[r2SCAN] NASICON-type Na₄Zr₂Ge₃O₁₂: energy separation between the two highest valence bands = 0.03 eV
[r2SCAN+rVV10] C₈H₁₀N₆O₅ [P2₁]: energy separation between the two highest valence bands = 0.00 eV
[r2SCAN] Zn2SnSiN4 [I-4]: energy separation between the two highest valence bands = 0.58 eV
[r2SCAN+rVV10] C2H12Br4HgN2O [P21/m]: energy separation between the two highest valence bands = 0.00 eV
[r2SCAN] Zn4B2O7 [C2]: energy separation between the two highest valence bands = 0.06 eV
[r2SCAN+rVV10] SbTeCl [P3m1]: energy separation between the two highest valence bands = 0.92 eV
[r2SCAN] CaIn₂HfO₆ [R3]: energy separation between the two highest valence bands = 0.00 eV
[r2SCAN+rVV10] C₁₁H₁₇CdCl₂N₃ [P1̄]: energy separation between the two highest valence bands = 0.14 eV
[r2SCAN] orthorhombic La₂TiO₅: energy separation between the two highest valence bands = 0.00 eV
[r2SCAN] pyrite-type ruthenium disulfide: energy separation between the two highest valence bands = 0.00 eV
[r2SCAN] Li6NI2F [Pmmn]: energy separation between the two highest valence bands = 0.00 eV
[r2SCAN+rVV10] C₆H₉N₅Pd [P1̄]: energy separation between the two highest valence bands = 0.50 eV
[r2SCAN+rVV10] cadmium sulfide [I4/m]: energy separation between the two highest valence bands = 0.26 eV
[r2SCAN] Rb2TlGaF6 [Fm-3m]: energy separation between the two highest valence bands = 1.99 eV
[r2SCAN+rVV10] Rb₂Na₂GeS₄ [C2/c]: energy separation between the two highest valence bands = 0.07 eV
[r2SCAN] CaSn₂O₂(PO₄)₂ [Fddd]: energy separation between the two highest valence bands = 0.06 eV